DFT results

1. vanadium(IV) fluoride (VF4) (Pmna, orthorhombic): r2SCAN+U+rVV10 K0 30 GPa
2. Y10Pt5Sn (P4/nbm, tetragonal): r²SCAN K0 74 GPa
3. VTeO4F (P2_1, monoclinic): r2SCAN+rVV10 K0 30 GPa
4. NaFe4Pt2 (P42/mnm): r²SCAN K0 114 GPa
5. NiCu4C4 (P-3m1, trigonal): r²SCAN K0 93 GPa
6. TiVMoN3 (P-62c, hexagonal): r²SCAN K0 344 GPa
7. InGaTe2 (Pnma, orthorhombic): r2SCAN+rVV10 K0 24 GPa
8. HfTa2C3 (C2/m, monoclinic): r²SCAN K0 309 GPa
9. AgF (P63/mmc): r²SCAN K0 72 GPa; vs lab value: AgF (6-coordinated, Fm-3m): bulk modulus 61 GPa
10. Bi4Si3Se12 (I-43d, cubic): r2SCAN+rVV10 K0 24 GPa
11. KInS2 (P2_12_12_1, orthorhombic): r2SCAN+rVV10 K0 29 GPa
12. Ni27Os2O30 (P-1, triclinic): r2SCAN+U K0 206 GPa
13. HfTe8 (R-3, rhombohedral): r2SCAN+rVV10 K0 26 GPa
14. Pb3Y4O12 (P-1, triclinic): r²SCAN K0 147 GPa
15. Sr7LaFeNb15O48 (P1, triclinic): r²SCAN K0 126 GPa
16. Cu2BeGeSe4 (I-42m, tetragonal): r2SCAN+rVV10 K0 75 GPa
17. Ti3Pd5In (P4/mmm, tetragonal): r²SCAN K0 155 GPa
18. GdLuO3 (Pnma, orthorhombic): r²SCAN K0 160 GPa
19. Sc3SbTe (P4/nmm, tetragonal): r²SCAN K0 70 GPa
20. CuScHf2N4 (Cmmm, orthorhombic): r²SCAN K0 221 GPa
21. AlZrF7 (P2_1/c, monoclinic): r²SCAN K0 103 GPa
22. Tl4Zr3O12 (P-1, triclinic): r²SCAN K0 140 GPa
23. Mg2TaN3 (P2_1/c, monoclinic): GGA-PBEsol K0 180 GPa
24. KBaZrTaO6 (P4/nmm): r²SCAN K0 179 GPa
25. Pb3BiIr4O14 (Pmma, orthorhombic): r²SCAN K0 177 GPa
26. MnFe3AuN4 (R3m, rhombohedral): r²SCAN K0 151 GPa
27. Mg2Zr3Zn2 (I4/mmm, tetragonal): r²SCAN K0 78 GPa
28. Rh5Cu3Be8 (Pm-3m): r²SCAN K0 197 GPa
29. TlGaSiSe4 (I222, orthorhombic): r2SCAN+rVV10 K0 23 GPa
30. Ni6IrZn3Ga2 (P1, triclinic): r²SCAN K0 191 GPa
31. MgRhIn2 (Cmcm, orthorhombic): r²SCAN K0 83 GPa
32. YGaTe (P-3m1, trigonal): r2SCAN+rVV10 K0 33 GPa